Computed values

According to LAK on r²SCAN geometries, a Ga atom (with a share of the trapped electrons; neighbours O at 1.88, 1.98 and 2.04 Å; nearest metal Ga at 2.63 Å; 1.52 Å from the defect) at an O vacancy (charge 0; the missing O was bonded to 3 Ga; nearest metals Ga at 1.5 Å, Ga at 1.6 Å, Ga at 2.5 Å, Ga at 3.3 Å and Ga at 3.3 Å) in amorphous form of Ga2O3 (remark: such values missed their lab check; a learned potential made the glass) has a quadrupole coupling C_Q of ⁷¹Ga of -30.4 MHz and a field-gradient asymmetry η of 0.71.

At the DFT-r2SCAN level, a Ga atom (bonded to 4 O; 3.58 Å from the defect) at interstitial H (charge +1; as a hydroxyl; nearest metals Ga at 2.5 Å, Zn at 2.7 Å, In at 2.8 Å, Ga at 3.4 Å and Ga at 3.4 Å) in amorphous 1:3:2 indium-gallium-zinc oxide (remark: such values missed their lab check; a learned potential made the glass) shows a quadrupole coupling C_Q of ⁷¹Ga of 20.6 MHz and a field-gradient asymmetry η of 0.42.

At the DFT-r2SCAN level, a Ga atom (with a share of the trapped electrons; neighbours O at 1.90, 1.92 and 1.93 Å; nearest metal Ga at 2.45 Å; 1.87 Å from the defect) at an O vacancy (charge 0; the missing O was bonded to 3 Ga; nearest metals Ga at 1.5 Å, Ga at 1.9 Å, Ga at 2.5 Å, Ga at 3.1 Å and Ga at 3.5 Å) in amorphous Ga-Zn oxide (Ga:Zn = 5:1) (remark: such values missed their lab check; a learned potential made the glass) shows a quadrupole coupling C_Q of ⁷¹Ga of -27.7 MHz and a field-gradient asymmetry η of 0.81.

According to DFT-r2SCAN, a Ga atom (bonded to 6 O at 1.92 to 2.17 Å) in amorphous 3:2:1 indium-gallium-zinc oxide (non-defective cell, melt-quench realization 2) (remark: such values missed their lab check; a learned potential made the glass) has a quadrupole coupling C_Q of ⁷¹Ga of -6.8 MHz and a field-gradient asymmetry η of 0.89.

At the DFT-r2SCAN level, a Ga atom (bonded to 4 O; to 5 O without the defect; 2.96 Å from the defect) at interstitial H (charge +1; as a hydroxyl; nearest metals Ga at 2.4 Å, Zn at 2.7 Å, Zn at 2.8 Å, Zn at 2.9 Å and Ga at 3.0 Å) in amorphous 3:1:1 indium-gallium-zinc oxide (remark: such values missed their lab check; a learned potential made the glass) shows a quadrupole coupling C_Q of ⁷¹Ga of 25.1 MHz and a field-gradient asymmetry η of 0.69.

At the DFT-r2SCAN level, a Ga atom (bonded to 4 O at 1.82 to 1.90 Å) (the higher in coupling of 2 such) in amorphous In-Ga-O with In:Ga = 1:2 (non-defective cell, melt-quench realization 2) (remark: such values missed their lab check; a learned potential made the glass) shows a quadrupole coupling C_Q of ⁷¹Ga of -13.0 MHz and a field-gradient asymmetry η of 0.84.

At the LAK on r²SCAN geometries level, a Ga atom (bonded to 4 O and 1 H; to 5 O without the defect; 1.85 Å from the defect) at an O vacancy holding two H (charge +2; as one H on metal and a hydroxyl; the missing O was bonded to 1 Ga and 3 Zn; nearest metals Ga at 1.9 Å, Zn at 1.9 Å, Zn at 2.1 Å, Zn at 2.8 Å and Zn at 3.3 Å) in amorphous Ga-Zn-O with Ga:Zn = 1:2 (remark: such values missed their lab check; a learned potential made the glass) shows a quadrupole coupling C_Q of ⁷¹Ga of 14.3 MHz.

According to r²SCAN with semicore states, a Ga atom (bonded to 4 O at 1.82 to 1.89 Å) (the higher in coupling of 2 such) in amorphous 2:2:1 indium-gallium-zinc oxide (non-defective cell, melt-quench realization 7) (remark: such values missed their lab check; a learned potential made the glass) has a quadrupole coupling C_Q of ⁷¹Ga of 17.1 MHz.

At the LAK on r²SCAN geometries level, a Ga atom (bonded to 4 O; 2.84 Å from the defect) at interstitial H (charge +1; as a hydroxyl; nearest metals In at 2.6 Å, In at 2.6 Å, In at 2.7 Å, Ga at 2.8 Å and Ga at 2.8 Å) in low-density a-InGaZnO4 (ρ = 5.53 g/cm³) (remark: such values missed their lab check; a learned potential made the glass; includes a lasting rearrangement of the glass) shows a quadrupole coupling C_Q of ⁷¹Ga of -9.9 MHz.

At the DFT-r2SCAN level, a Ga atom (bonded to 5 O; 3.87 Å from the defect) at interstitial H (charge -1; as H on metal; nearest metals Zn at 1.5 Å, Ga at 2.1 Å, In at 3.3 Å, Zn at 3.4 Å and Ga at 3.5 Å) in amorphous 1:2:1 indium-gallium-zinc oxide (remark: such values missed their lab check; a learned potential made the glass; usually not the lowest form at this charge; includes a lasting rearrangement of the glass; the sign means little, as η is near 1) shows a quadrupole coupling C_Q of ⁷¹Ga of 10.6 MHz and a field-gradient asymmetry η of 0.92.

According to LAK on r²SCAN geometries, a Ga atom (with a share of the trapped electrons; neighbours O at 1.86, 1.92 and 1.96 Å; nearest metal Zn at 2.57 Å; 1.54 Å from the defect) at an O vacancy (charge 0; the missing O was bonded to 1 Ga and 2 Zn; nearest metals Ga at 1.5 Å, Zn at 1.6 Å, Zn at 2.0 Å, Zn at 3.5 Å and Zn at 3.6 Å) in amorphous 1:1:2 indium-gallium-zinc oxide (remark: such values missed their lab check; a learned potential made the glass) has a quadrupole coupling C_Q of ⁷¹Ga of -21.5 MHz and a field-gradient asymmetry η of 0.48.

According to DFT-r2SCAN, a Ga atom (bonded to 4 O; 3.14 Å from the defect) at an O vacancy (charge +2; the missing O was bonded to 2 In and 1 Ga; nearest metals Ga at 2.2 Å, In at 2.5 Å, In at 2.6 Å, Ga at 3.1 Å and In at 3.4 Å) in amorphous 1:4:1 indium-gallium-zinc oxide (remark: such values missed their lab check; a learned potential made the glass) has a quadrupole coupling C_Q of ⁷¹Ga of 28.5 MHz and a field-gradient asymmetry η of 0.65.